Si2H2Cl4 (space group P2_1/c)
functional: HSE06
remark: doubtful
harmonic mean of the directional hole effective masses: 6.295 m0